Calculated properties

LDA run on 5-layer stack of BN in Ab Bc Ab Ba Ab stacking, stacking written from the bottom layer up, anion sites capitalized (remark: not checked against measurements) finished: electrostatic potential offset of layer 2 relative to layer 1 (averaged over each layer's atoms, layers labelled from the bottom) = 157.7 mV, electrostatic potential offset of layer 3 relative to layer 2 (averaged over each layer's atoms, layers labelled from the bottom) = -139.2 mV, electrostatic potential offset of layer 4 relative to layer 3 (averaged over each layer's atoms, layers labelled from the bottom) = -2.7 mV, electrostatic potential offset of layer 5 relative to layer 4 (averaged over each layer's atoms, layers labelled from the bottom) = -17.0 mV
HSE06 on r2SCAN+rVV10 geometries run on AbA CaC AcA CbC stacking polytype of 4-layer WSe2, stacking written from the bottom layer up, anion sites capitalized (remark: not checked against measurements) finished: electrostatic potential offset of layer 2 relative to layer 1 (averaged over each layer's atoms, layers labelled from the bottom) = 51.4 mV, electrostatic potential offset of layer 3 relative to layer 2 (averaged over each layer's atoms, layers labelled from the bottom) = 0.0 mV, electrostatic potential offset of layer 4 relative to layer 3 (averaged over each layer's atoms, layers labelled from the bottom) = -51.4 mV
rev-vdW-DF2 with spin-orbit coupling run on 6L WS2 (AbA/BcB/AbA/BcB/AbA/BcB), stacking written from the bottom layer up, anion sites capitalized (remark: not checked against measurements) finished: electrostatic potential offset of layer 2 relative to layer 1 (averaged over each layer's atoms, layers labelled from the bottom) = -50.7 mV, electrostatic potential offset of layer 3 relative to layer 2 (averaged over each layer's atoms, layers labelled from the bottom) = 59.2 mV, electrostatic potential offset of layer 4 relative to layer 3 (averaged over each layer's atoms, layers labelled from the bottom) = -59.2 mV, electrostatic potential offset of layer 5 relative to layer 4 (averaged over each layer's atoms, layers labelled from the bottom) = 59.1 mV, electrostatic potential offset of layer 6 relative to layer 5 (averaged over each layer's atoms, layers labelled from the bottom) = -67.9 mV
r2SCAN+rVV10 run on 5-layer stack of MoS2 in AbA BcB CbC BaB AcA stacking, stacking written from the bottom layer up, anion sites capitalized (remark: not checked against measurements) finished: electrostatic potential offset of layer 2 relative to layer 1 (averaged over each layer's atoms, layers labelled from the bottom) = -47.3 mV, Δn_e transferred upwards from layer 1 to layer 2 = 1.69 ×10¹² cm⁻², electrostatic potential offset of layer 3 relative to layer 2 (averaged over each layer's atoms, layers labelled from the bottom) = -0.7 mV, Δn_e transferred upwards from layer 2 to layer 3 = -0.05 ×10¹² cm⁻², electrostatic potential offset of layer 4 relative to layer 3 (averaged over each layer's atoms, layers labelled from the bottom) = -55.8 mV, Δn_e transferred upwards from layer 3 to layer 4 = 1.77 ×10¹² cm⁻²